With DFT (PBEsol), we obtain for a (100) film of InBi (about 12 Å thick) an E<sub>vac</sub> − E<sub>F</sub> of 4.1 eV.
With PW91, we obtain for the WMoN<sub>2</sub> (11-20) surface (space group P6<sub>3</sub>/mmc, hexagonal) (slab thickness = 4.3 Å) an E<sub>vac</sub> − E<sub>F</sub> of 4.0 eV.
With DFT (PBE), we obtain for the (110) surface of TiHfCN (space group P4/mmm) (6.7 Å film) an E<sub>vac</sub> − E<sub>F</sub> of 3.1 eV.
In the lab, SrB6 (Pm-3m) shows a work function of 2.67 eV (thermionic emission). Calculations on the SrB<sub>6</sub> (110) surface (space group Pm-3m, cubic) (slab thickness = 11.8 Å) with HSE06 hybrid DFT yield an E<sub>vac</sub> − E<sub>F</sub> of 5.0 eV.